First-principles data

| formula | symmetry | method | remark | mixing energy relative to Sn3SeTe2 and Sn3SeS2 in the Immm structure [meV atom⁻¹] |
|---|---|---|---|---|
| Sn3SeTeS | C2, no. 5 | HSE | doubtful: the cell and its end members may not have kept one structure | 17.3 |